Simulation summary

At the r2SCAN level, monoclinic Ti8Mo2Os (space group C2/m, #12) shows a crystal density of 7.14 g/cm³, a decomposition energy (negative if stable) of 26 meV per atom, a cohesive energy of 5.35 eV per atom and a Fermi-level density of states of 0.98 per eV per atom.

According to r2SCAN, orthorhombic MgOsO4 (space group Cmmm, #65) has a crystal density of 7.12 g/cm³, a decomposition energy (negative if stable) of 5 meV per atom and a cohesive energy of 5.26 eV per atom.

According to r2SCAN, ZrTa2N4 (space group Cmcm) has a crystal density of 10.80 g/cm³, a decomposition energy (negative if stable) of 35 meV per atom, a cohesive energy of 7.27 eV per atom and a Fermi-level density of states of 0.43 per eV per atom.

At the r²SCAN+U level, trigonal YCrTeO6 (space group P-31c, #163) shows a crystal density of 5.48 g/cm³ and a decomposition energy (negative if stable) of -15 meV per atom.

According to r²SCAN+U, rhombohedral La4Ti3O12 (space group R-3, #148) has a crystal density of 6.31 g/cm³ and a decomposition energy (negative if stable) of 8 meV per atom.

At the r²SCAN+rVV10 level, kesterite Cu2ZnSnSe4 (space group I-4) shows a crystal density of 5.72 g/cm³, a decomposition energy (negative if stable) of 8 meV per atom and a cohesive energy of 3.49 eV per atom. Measurements on it find a density of 5.67 g/cm³.

According to r2SCAN, Fe2P-type Pt2Ge (space group P-62m, #189) has a crystal density of 16.55 g/cm³, a decomposition energy (negative if stable) of 69 meV per atom, a cohesive energy of 5.44 eV per atom and a Fermi-level density of states of 0.19 per eV per atom.

At the r²SCAN+rVV10 level, cubic BaTiO3 (space group Pm-3m) (no spin) shows a crystal density of 6.13 g/cm³ and a cohesive energy of 6.62 eV per atom. Experimentally, BaTiO3 (cubic, Pm-3m) has a density of 6.02 g/cm³.